Computed values

[rev-vdW-DF2//r²SCAN+rVV10] clean tungsten (110) surface, reaction HfCl4 → HfCl3* + Cl* at a full inhibitor layer of hexanethiol (bound by HexSH → C6H13S* + ½ H2; 6.1 per nm²), 1.48 nm² periodic slab model (remark: not checked against measurements; the inhibitors move aside, over an unknown barrier): reaction energy from the separated reactants to the adsorbed products = 1.42 eV
[optB88-vdW//rev-vdW-DF2] reaction Hacac* → acac* + H* on Al/Sc-terminated Al3Sc(111), Hacac: acetylacetone (enol), acac: acetylacetonate (remark: not checked against measurements): reaction energy E_rxn, non-interacting separate adsorbates = -1.21 eV
[optB88-vdW//rev-vdW-DF2] SiH₃F* → SiH₃* + F* on the Si-terminated TaSi₂(101̄2) surface (remark: not checked against measurements): reaction energy E_rxn, non-interacting separate adsorbates = -0.13 eV
[r²SCAN+rVV10] α-cristobalite SiO2(101) with 4.9 single silanols per nm², reaction O-Sn(NMe2)3* + OH → O-Sn(NMe2)2(OH)* + NMe2 (ligand's substitution by a radical; following O-H* + Sn(NMe2)4 → O-Sn(NMe2)3* + HNMe2; the grafted Sn is bonded to one O of the surface), 1.63 nm² cell (remark: not checked against measurements): net reaction energy including product desorption, from separated reactants to separated products = -1.37 eV, reaction energy at the most stable site found, from separated reactants to separated products = -1.46 eV, ΔE_rxn from the separated reactants to the adsorbed products, prior to desorption = -2.04 eV, desorption energy of the gaseous product = 0.66 eV